DFT results

[r2SCAN with HSE06 band edges] ordered ZnSe0.25S0.75 in P-43m, No. 215, Sb dopant on a Se site, ordered alloy, at the chemical-potential limit that minimizes the defect formation energy, μ_Sb = -0.15 eV and μ_Se = -1.7 eV referenced to the elements (remark: not checked against measurements): formation energy with Fermi level at valence band top (charge +2) = 0.93 eV, formation energy with Fermi level at valence band top (charge +1) = 0.89 eV, formation energy with Fermi level at valence band top (charge -1) = 2.97 eV, formation energy with Fermi level in mid gap = 1.46 eV
[r2SCAN+rVV10//rev-vdW-DF2] CFC(O)CCO(ads) → CFCO(ads) + CCO(ads) on Cu(111) (remark: not checked against measurements): reaction energy (each species adsorbed separately) = -0.03 eV
[HISS] interstitial H near the Ge(001)/GeO2 interface, d = 3.7 Å from interface 1 into a-GeO2, bonding: 1 O (q = +1), 1 O (q = -1) (remark: one site in one model; the H stays a proton, with its electrons on the stack's own atoms; the same calculation in HSE06 missed its lab check): effective correlation energy U (charge 0) = 0.15 eV
[HSE06 on r2SCAN geometries] InGaZnO4 in the amorphous state, In atom (bonded to 6 O; 2.94 Å from the defect) at an O vacancy holding two H (charge 0; as two H on metals; the missing O was bonded to 3 In and 1 Zn; nearest metals Zn at 1.9 Å, In at 2.2 Å, In at 2.2 Å, In at 2.3 Å and Zn at 3.0 Å) (remark: such values missed their lab check, which had only other elements; a learned potential made the glass): quadrupole coupling C_Q of ¹¹⁵In = -303 MHz